Computed values

| Crystal | Space group | Functional | Remark | top zone-centre optical mode [1/cm] | expt. |
|---|---|---|---|---|---|
| Ni2La3B2N3 | I4/mmm, tetragonal | r2SCAN | without LO-TO splitting | 1004 | - |
| ilmenite-type VCuO3 | R-3, rhombohedral | r2SCAN | without LO-TO splitting | 711 | - |
| Co2Sr2O5 | Cm, monoclinic | r2SCAN+U | has imaginary modes; without LO-TO splitting | 766 | - |
| WMgO4 | C2/c, monoclinic | r2SCAN | has imaginary modes; without LO-TO splitting | 902 | WMgO4 (wolframite, P2/c): highest zone-centre phonon = 916.8 cm⁻¹ (298 K, highest Raman-active mode, Ag; infrared modes not listed, Raman spectroscopy) |